crystal	symmetry	case	theory	remark	result
Co<sub>2</sub>Cu<sub>2</sub>Al(001) surface	I4/mmm, tetragonal	7.3 Å thick layer	DFT-PBEsol	doubtful: it includes the strain energy of another functional's geometry	surface energy 2.16 J/m²
tetrataenite (NiFe)	-	-	DFT-PBEsol	-	formation energy -0.05 eV per atom